Calculated properties

SevenNet-l3i5 (machine-learned potential) run on Mg2Cd2Se3Te in Pmm2 finished: lowest optical phonon at the zone centre (negative if imaginary) = 36.06 cm⁻¹